Calculated properties

We ran ωB97M-V/SMD//B3LYP-D4 with 12 explicit outer waters and a learned potential's vibrations on the aqueous conversion of [Ta(HPO4)(OH)3(H2O)2] (octahedral, singlet, ligand bound by 1 phosphoryl O, protonated at phosphoryl O) to [Ta(H2PO4)(OH)4(H2O)] (octahedral, singlet, ligand bound by 1 phosphoryl O, protonated at phosphoryl O ×2) (balanced by liquid water; ligand, in any protonation state: phosphate) (remark: not checked against measurements; unsure by about 10 kJ/mol) and found that its standard Gibbs energy change at 25 °C is 16.0 kJ/mol.

When the aqueous conversion of [Cu(C7H5O2)(H2O)5]⁺ (octahedral, doublet, ligand bound by 1 carboxyl O) to [Cu(C7H5O2)(H2O)3]⁺ (square pyramidal, doublet, ligand bound by 2 carboxyl O) (balanced by liquid water; ligand, in any protonation state: benzoate) is calculated with PBE0-D3(BJ)/SMD//B3LYP-D4 with no outer waters (remark: not checked against measurements), the standard Gibbs energy change at 25 °C is 3.2 kJ/mol.

When the aqueous process yielding the trigonal-bipyramidal anion [TiF5]⁻ from the octahedral anion [TiF5(H2O)]⁻ (singlet reactant and product) (any H2O consumed or released counted as liquid water) is calculated with PBE0-D3(BJ)/SMD//B3LYP-D4 with no outer waters (remark: not checked against measurements), the standard Gibbs energy change at 25 °C is 5.0 kJ/mol.

We ran ωB97M-V/SMD//B3LYP-D4 with no outer waters on the aqueous conversion of [TeO(C2O4)(OH)3]⁻ (distorted octahedral, singlet, ligand bound by 2 carboxyl O) to [Te(C2O4)(OH)5]⁻ (octahedral, singlet, ligand bound by 1 carboxyl O) (balanced by liquid water; ligand, in any protonation state: oxalate) (remark: not checked against measurements) and found that its standard Gibbs energy change at 25 °C is 14.9 kJ/mol.

When the aqueous conversion of [Mn(C6H5O7)(H2O)4]⁻ (octahedral, sextet, ligand bound by 2 carboxyl O, protonated at alcohol O) to [Mn(C6H5O7)(H2O)3]⁻ (octahedral, sextet, ligand bound by 1 alcohol OH and 2 carboxyl O, protonated at coordinated alcohol O) (balanced by liquid water; ligand, in any protonation state: citrate) is calculated with LC-ωPBE-D3(BJ)/SMD//B3LYP-D4 with no outer waters (remark: not checked against measurements), the standard Gibbs energy change at 25 °C is -28.6 kJ/mol.

We ran PBE0-D3(BJ)/SMD//B3LYP-D4 with no outer waters on the aqueous conversion of [SbCl3(OH)]⁻ (seesaw, singlet) to [SbCl3(OH)(H2O)]⁻ (square pyramidal, singlet) (any H2O consumed or released counted as liquid water) (remark: not checked against measurements) and found that its standard Gibbs energy change at 25 °C is 11.2 kJ/mol.

We ran r2SCAN-D4/SMD//B3LYP-D4 with no outer waters on the aqueous conversion of [Zr(SO3)(OH)2(H2O)4] (dodecahedral, singlet, ligand bound by 2 O) to [Zr(SO3)(OH)2(H2O)2] (octahedral, singlet, ligand bound by 2 O) (balanced by liquid water; ligand, in any protonation state: sulfite) (remark: not checked against measurements) and found that its standard Gibbs energy change at 25 °C is -8.7 kJ/mol.

When the aqueous conversion of [RuF2(OH)2(H2O)2]⁻ (octahedral, doublet) to [RuF2(OH)2]⁻ (square planar, quartet) (any H2O consumed or released counted as liquid water) is calculated with r2SCAN-D4/SMD//B3LYP-D4 with no outer waters (remark: not checked against measurements), the standard Gibbs energy change at 25 °C is -41.8 kJ/mol.

We ran r2SCAN-D4/SMD//B3LYP-D4 with no outer waters on the aqueous conversion of [Cd(C2H4O7P2)(H2O)4]²⁻ (distorted octahedral, singlet, ligand bound by 2 phosphoryl O, protonated at alcohol O) to [Cd(C2H4O7P2)(H2O)3]²⁻ (trigonal bipyramidal, singlet, ligand bound by 2 phosphoryl O, protonated at alcohol O) (balanced by liquid water; ligand, in any protonation state: 1-hydroxyethane-1,1-diphosphonate) (remark: not checked against measurements) and found that its standard Gibbs energy change at 25 °C is 5.6 kJ/mol.

We ran PBE0-D3(BJ)/SMD//B3LYP-D4 with no outer waters on the conversion of singlet distorted octahedral [WO2(OH)2(H2O)2] to singlet trigonal bipyramidal [WO2(OH)2(H2O)] in aqueous solution (any H2O consumed or released counted as liquid water) (remark: not checked against measurements) and found that its standard Gibbs energy change at 25 °C is -3.0 kJ/mol.

We ran ωB97M-V/SMD//B3LYP-D4 with no outer waters on the aqueous conversion of [Zr(CO3)(OH)2(H2O)3] (pentagonal bipyramidal, singlet, ligand bound by 2 O) to [Zr(CO3)(OH)2(H2O)2] (trigonal prismatic, singlet, ligand bound by 2 O) (balanced by liquid water; ligand, in any protonation state: carbonate) (remark: not checked against measurements) and found that its standard Gibbs energy change at 25 °C is 20.0 kJ/mol.

When the aqueous conversion of [MoF2(OH)3(H2O)]⁻ (distorted octahedral, triplet) to [MoOF2(OH)(H2O)]⁻ (trigonal bipyramidal, singlet) (any H2O consumed or released counted as liquid water) is calculated with LC-ωPBE-D3(BJ)/SMD//B3LYP-D4 with no outer waters (remark: not checked against measurements), the standard Gibbs energy change at 25 °C is 49.8 kJ/mol.

We ran r2SCAN-D4/SMD//B3LYP-D4 with no outer waters on the aqueous conversion of [WO(O2)3]²⁻ (roughly pentagonal bipyramidal, singlet, ligand bound by 6 O) to [WO(HO2)(O2)2(OH)]²⁻ (pentagonal bipyramidal, singlet, ligand bound by 5 O, protonated at O) (balanced by liquid water; ligand, in any protonation state: peroxide) (remark: not checked against measurements) and found that its standard Gibbs energy change at 25 °C is 13.9 kJ/mol.

When the aqueous conversion of [La(C5H7O2)(H2O)7]²⁺ (tricapped trigonal prismatic, singlet, ligand bound by 2 carbonyl O) to [La(C5H7O2)(H2O)5]²⁺ (capped octahedral, singlet, ligand bound by 2 carbonyl O) (balanced by liquid water; ligand, in any protonation state: acetylacetonate) is calculated with PBE0-D3(BJ)/SMD//B3LYP-D4 with no outer waters (remark: not checked against measurements), the standard Gibbs energy change at 25 °C is 1.2 kJ/mol.

When the aqueous conversion of [In(NH3)(OH)(H2O)4]²⁺ (octahedral, singlet) to [In(NH3)(OH)(H2O)5]²⁺ (pentagonal bipyramidal, singlet) (balanced by liquid water) is calculated with ωB97M-V/SMD//B3LYP-D4 with no outer waters (remark: not checked against measurements), the standard Gibbs energy change at 25 °C is 12.5 kJ/mol.

We ran LC-ωPBE-D3(BJ)/SMD//B3LYP-D4 with no outer waters on the aqueous conversion of [Ge(C2H2O3)(OH)2(H2O)] (trigonal bipyramidal, singlet, ligand bound by 1 alcohol O and 1 carboxyl O) to [Ge(C2H3O3)(OH)3] (tetrahedral, singlet, ligand bound by 1 alcohol O, protonated at carboxyl O) (balanced by liquid water; ligand, in any protonation state: glycolate) (remark: not checked against measurements) and found that its standard Gibbs energy change at 25 °C is 7.1 kJ/mol.